Calculated properties

compound & symmetry & system & functional & remark & result \\
\hline
polar orthorhombic hafnium(IV) oxide & Pca2$_{1}$, no. 29 & defect pair of Hf-site Si and Hf-site Si, charge +1, spin 1/2, about C1 symmetry, nucleus: Si with 4 O at 1.64 to 1.67 Å, part of the defect, 2.84 Å from the atom with the most spin & PBEsol on HSE06 geometries & a lower, rearranged state exists; the electron may be partly the host's own & ∫(ρ↑ − ρ↓) dV over the atom's Voronoi cell -0.002 electrons \\
4H-SiC & P63mc & vanadium (V, which isn't a vacancy) on Si's site next to a vacancy of C, 4H polytype, charge +2, spin 1/2, on the hexagonal site of C and the quasi-cubic site of Si, about Cs symmetry, nucleus: Si with 4 C at 1.87 to 1.89 Å, 3.11 Å from the atom with the most spin, mean of 2 alike & DFT-HSE06 & - & ∫(ρ↑ − ρ↓) dV over the atom's Voronoi cell 0.006 electrons; PAW-sphere s spin population of the atom 0.002 electrons; local p-channel spin population (PAW-sphere projection) 0.004 electrons \\